DFT results

With r2SCAN+rVV10, we obtain for La7TcCl12 in R-3, no. 148 a mean electron mass of 2.50 electron masses.

Calculations on conduction-band electrons in 8H-ZnS in P6_3mc, no. 186 with HSE06+SOC yield a Seebeck coefficient at 300 K (doping 1e+18 per cm³) of -289 μV/K and a Seebeck coefficient at 300 K (doping 1e+19 per cm³) of -118 μV/K.

With r²SCAN, we obtain for La2PtSn2 in C2/m, no. 12 a field gradient Vzz (Pt) of 14.0 ×10²¹ V/m² and a field gradient's asymmetry (Pt) of 0.46.

With r2SCAN+rVV10 with HSE06 band edges, we obtain for the FeSe2 (101)/monoclinic Al2O3 (100) interface a valence offset (film less substrate) of 2.25 eV and a conduction offset (film less substrate) of -2.84 eV.

With r²SCAN, we obtain for Ca2NbPt4Ge3 in P-4m2, no. 115 a quadrupole coupling size (Nb) of 2.01 MHz and a highest NQR line (Nb) of 0.335 MHz.

With r²SCAN, we obtain for PdPtZn in Cmmm, no. 65 a field gradient Vzz (Pt) of 5.09 ×10²¹ V/m² and a field gradient's asymmetry (Pt) of 0.48.

Calculations on holes in the valence band of 2H-CaGe2 with r2SCAN+SOC (remark: The undoped crystal's own electrons and holes change the coefficient by 10 μV/K or more up to 10²⁰ per cm³ at 300 K, up to 10²⁰ at 600 K and up to 10²⁰ at 900 K, and the second set's often at heavier doping and lower temperature too. Those values, of which some even have their sign reversed, hang on the overlap, and on giving electrons and holes the same relaxation time. r2SCAN can close a real gap. HSE06 gives these bands no gap) yield a Seebeck coefficient at 600 K (doping 1e+21 per cm³) of 18 μV/K.

Calculations on Ba2Si in Pnma with r2SCAN+SOC (remark: The undoped crystal's own electrons and holes change the coefficient by 10 μV/K or more up to 10¹⁸ per cm³ at 300 K, up to 10¹⁹ at 600 K and up to 10²⁰ at 900 K, and the second set's often at heavier doping and lower temperature too. Those values, of which some even have their sign reversed, hang on the gap, and on giving electrons and holes the same relaxation time. r2SCAN usually makes a gap too narrow. HSE06 gives these bands a gap of 0.32 eV) yield a undoped Seebeck coefficient (900 K) of -31 μV/K.